With DFT-HSE06, we obtain for PuOCl (P4/nmm) a largest atomic spin magnetic moment of 4.346 μB.
With HSEsol, we obtain for HfVS2Te2 (P2/m) a largest atomic spin magnetic moment of 1.713 μB.
With CAM-B3LYP, we obtain for a neutral native Si interstitial (Si_i) in Zn2SnSiAs4 (I-42m) (32 atoms/cell) a largest atomic spin magnetic moment of 0.000 μB.
Calculations on La2FeMoCu2Al10 (C2) with DFT-PBEsol (remark: doubtful) yield a largest atomic spin magnetic moment of 0.454 μB.